We ran HSE on a 2D sheet of BiInSe3 and found that its E_vac − E_VBM is 6.16 eV.
We ran GGA-PBE on a 2D sheet of ordered Hf0.5Zr0.5S2 and found that its E_vac − E_VBM is 6.33 eV.
We ran HSE06@PBE on the (111) surface of antifluorite Li2S (9.9 Å film) and found that its E_vac − E_VBM is 5.33 eV.
In the lab, the (110) surface of InP (F-43m) shows an ionisation energy of 5.69 eV ((110) face, photothreshold). When the (110) surface of InP (12.5 Å film) is calculated with GGA-PBEsol, the E_vac − E_VBM is 5.19 eV.
We ran rSCAN on the (001) surface of Li2PtF6 (P42/mnm, tetragonal) (13.7 Å film) and found that its E_vac − E_VBM is 7.52 eV.
When a (110) film of AlN (about 11 Å thick) is calculated with PW91, the E_vac − E_VBM is 5.58 eV.
When the (010) surface of BaSe2 (C2/c, monoclinic) (7.2 Å film) is calculated with r2SCAN+D3(BJ), the E_vac − E_VBM is 3.89 eV.
We ran r2SCAN+SOC on the (11-20) surface of CuPt-ordered GaAs0.5Sb0.5 (R3m, rhombohedral) (10.4 Å film) and found that its E_vac − E_VBM is 4.82 eV.
We ran r2SCAN+rVV10 on the (11-20) surface of ordered Mg0.2Zn0.8S (R3m, rhombohedral) (5.8 Å film) and found that its E_vac − E_VBM is 6.35 eV.
We ran PBE+D3 on the (11-20) surface of In2S3 (R-3, rhombohedral) (9.7 Å film) and found that its E_vac − E_VBM is 6.34 eV.
Experimentally, SnO (P4/nmm) has an ionisation energy of 4.65 eV (film, p-type, measured in air, photoelectron spectroscopy in air). We ran DFT-LDA on a 2D sheet of α-SnO (P4/nmm, tetragonal) (1 layer) and found that its E_vac − E_VBM is 5.62 eV.
We ran r2SCAN+rVV10 on the (11-20) surface of CuPt-ordered Ga0.5Al0.5As (4.0 Å film) and found that its E_vac − E_VBM is 5.71 eV.